Computed values

When the KAuO2 (001) [Pmmm]/MoTe2 (0001) [P63/mmc] heterojunction, lattice match 2 is calculated with r2SCAN+rVV10 with HSE06 band edges, the valence band offset (KAuO2 relative to MoTe2) is 0.0726 eV and the conduction band offset (KAuO2 relative to MoTe2) is 1.76 eV.

When SnS/ZrSeS bilayer is calculated with r2SCAN+rVV10, the interface binding energy is 17.2 meV/Å^2, the vertical distance between the layers is 3.23 angstrom and the interfacial dipole is -0.365 eV.

When the Na (110) [Im-3m]/Lu2WO6 (001) [P2/c] interface is calculated with r2SCAN+rVV10 (remark: this method failed a lab check: work of separation), the work of separation (WoS) is 1.05 J m-2.

When the Ta (110) [Im-3m]/CsBr (110) [Pm-3m] interface is calculated with r2SCAN+rVV10 (remark: this method failed a lab check: work of separation), the work of separation (WoS) is 0.493 J m-2.

When W3Ir/amorphous Al2O3 is calculated with DFT (r2SCAN) (remark: a learned potential made the glass; this method failed a lab check: effective work function on HfO₂), the effective work function (EWF) is 4.21 eV.

We ran r2SCAN+rVV10 with HSE06 band edges on the Na2Se (111) [Fm-3m]/MgI2 (0001) [P-3m1] heterojunction and found that its valence band offset (Na2Se relative to MgI2) is 2.17 eV and its conduction band offset (Na2Se relative to MgI2) is 0.979 eV.

When ZrSe2 monolayer contacted by NbSe2 is calculated with r2SCAN+rVV10, the unrelaxed work of adhesion is 0.266 J m-2, the vertical distance between the monolayer and the surface is 3.35 angstrom, the WF of the contact is 5.80 eV and the vacuum level shift on adding the 2D layer is -0.0886 eV.

We ran r2SCAN+rVV10 with HSE06 band edges on Nb3Te4 (10-10) [P63/m] on top of CdTe (110) [F-43m] (remark: this method failed a lab check: a barrier's change between two metals on one substrate) and found that its electron injection barrier is 0.237 eV and its hole injection barrier is 1.05 eV.

We ran r2SCAN+rVV10 with HSE06 band edges on the FeP2 (101) [Pnnm]/InGaAs2 (001) [P-4m2] [zincblende (100)] heterojunction and found that its valence band offset (FeP2 relative to InGaAs2) is -0.295 eV and its conduction band offset (FeP2 relative to InGaAs2) is 0.761 eV.

When the La2Zr2O7 (110) [Fd-3m]/KHoS2 (0001) [R-3m] heterojunction is calculated with r2SCAN+rVV10 with HSE06 band edges (remark: 4f levels left out), the valence band offset (La2Zr2O7 relative to KHoS2) is -1.99 eV and the conduction band offset (La2Zr2O7 relative to KHoS2) is 0.374 eV.

When the Bi2Ir2O7 (110) [Fd-3m]/CdSe (110) [F-43m] interface is calculated with r2SCAN+rVV10 (remark: this method failed a lab check: work of separation), the work of separation (WoS) is 0.683 J m-2.

We ran r2SCAN+rVV10 with HSE06 band edges on P-3m1 Ba3MgNb2O9(0001) on R3m MoS2(0001) and found that its valence band offset (Ba3MgNb2O9 relative to MoS2) is 0.503 eV and its conduction band offset (Ba3MgNb2O9 relative to MoS2) is 3.35 eV.

When the MgO (110)/Co (0001) interface is calculated with r2SCAN+rVV10 with HSE06 band edges, the electron injection barrier is 2.95 eV.

When Y5ZrN6 (C2/m, No. 12) is calculated with DFT (r2SCAN), the heat of formation is -1.98 eV/atom.

When P42/mnm ZnSb2O6(101) on Cmc21 Si2N2O(110) is calculated with r2SCAN+rVV10, the work of separation (WoS) is 2.06 J m-2, the shortest interfacial contact distance is 1.65 angstrom and the interfacial dipole is -0.163 eV.

We ran HSE06 with spin–orbit coupling on the In0.1875Al0.375Ga0.4375N–GaN heterointerface on GaN(0001) and found that its conduction band offset (GaN relative to In0.1875Al0.375Ga0.4375N) is 0.0969 eV, its calculated bandgap of In0.1875Al0.375Ga0.4375N is 3.20 eV and its calculated bandgap of GaN is 3.22 eV.

When the ErNiSb (110) [F-43m]/Si (110) [Fd-3m] heterojunction is calculated with r2SCAN+rVV10 with HSE06 band edges (remark: 4f levels left out), the valence band offset (ErNiSb relative to Si) is 0.316 eV and the conduction band offset (ErNiSb relative to Si) is -0.402 eV.

When the Ag (110) [Fm-3m]/AlAsO4 (01-12) [P3121] interface, lattice match 2 is calculated with r2SCAN+rVV10 (remark: this method failed a lab check: work of separation), the work of separation (WoS) is 1.05 J m-2.

We ran r2SCAN+rVV10 on the ZnTiO3 (0001) [R-3]/GaSb (111)A [F-43m] interface and found that its work of separation (WoS) is 0.925 J m-2, its shortest interfacial contact distance is 2.05 angstrom and its interfacial dipole is -0.384 eV.

When the AuSn4 (010) [Ccce]/MoP (10-10) [P-6m2] interface is calculated with r2SCAN+rVV10, the work of separation (WoS) is 1.18 J m-2, the shortest interfacial contact distance is 2.51 angstrom and the work function difference (AuSn4 minus MoP) is -1.13 eV.

We ran r2SCAN+rVV10 with HSE06 band edges on the SrO2 (001) [I4/mmm]/ZnAl2S4 (100) [Fd-3m] heterojunction and found that its valence band offset (SrO2 relative to ZnAl2S4) is -0.475 eV and its conduction band offset (SrO2 relative to ZnAl2S4) is 0.817 eV.

We ran r2SCAN+rVV10 on I-42m Cu2ZnGeS4(001) on R-3m GeSb2Te4(0001) and found that its work of separation (WoS) is 0.473 J m-2, its shortest interfacial contact distance is 2.57 angstrom and its interfacial dipole is 0.429 eV.

We ran r2SCAN+rVV10 on P-3m1 SrMg2Sb2(0001) on I-42m Ag2BaGeS4(100) and found that its work of separation (WoS) is 0.462 J m-2, its shortest interfacial contact distance is 2.55 angstrom and its interfacial dipole is -0.228 eV.

We ran r2SCAN+rVV10 with HSE06 band edges on the ZnSiN2 (010) [Pna21]/Ca2Ge (001) [Pnma] heterojunction and found that its valence band offset (ZnSiN2 relative to Ca2Ge) is -2.68 eV and its conduction band offset (ZnSiN2 relative to Ca2Ge) is 1.50 eV.

We ran HSE06 with spin–orbit coupling on the In0.0625Al0.5Ga0.4375N–GaN heterointerface on GaN(0001) (remark: this method failed a lab check: barrier for holes) and found that its valence band offset (In0.0625Al0.5Ga0.4375N relative to GaN) is -0.217 eV.

When the Bi2Te3 (0001) [R-3m]/La3TaO7 (110) [Cmcm] interface is calculated with r2SCAN+rVV10, the work of separation (WoS) is 0.427 J m-2, the shortest interfacial contact distance is 2.01 angstrom and the interfacial dipole is 1.47 eV.

We ran r2SCAN+rVV10 with HSE06 band edges on P42/mnm IrO2(100) on Amm2 BaTiO3(010), fit 3 (remark: this method failed a lab check: a barrier's change between two metals on one substrate) and found that its electron injection barrier is 1.08 eV and its hole injection barrier is 2.44 eV.

When the Ca4Bi2O (001) [I4/mmm]/Ca3BiN (100) [Pm-3m] interface is calculated with r2SCAN+rVV10, the work of separation (WoS) is 1.08 J m-2, the shortest interfacial contact distance is 2.22 angstrom and the interfacial dipole is 0.578 eV.

We ran r2SCAN+rVV10 on Ag(001) on PbF2(110) (fluorite structure) (remark: this method failed a lab check: a work of adhesion's change between two substrates) and found that its interfacial cleavage energy is 0.520 J m-2, its metal–substrate work of adhesion Wa (not exceeding 2σ_metal) is 0.523 J m-2 and its wetting angle θ is 127 °.

We ran r2SCAN+rVV10 on P63/mmc Ru(0001) on Pmn21 Cu2ZnSiS4(010) (remark: this method failed a lab check: work of separation) and found that its work of separation (WoS) is 1.62 J m-2.

We ran r2SCAN+rVV10 on P2/c InTaO4(110) on Cmc21 Cs2S3(010) and found that its work of separation (WoS) is 0.714 J m-2, its shortest interfacial contact distance is 2.53 angstrom and its interfacial dipole is 1.48 eV.

We ran r2SCAN+rVV10 with HSE06 band edges on P63mc GaN(0001)A on P63/mmc MoS2(0001) and found that its valence band offset (GaN relative to MoS2) is -1.88 eV and its conduction band offset (GaN relative to MoS2) is -0.126 eV.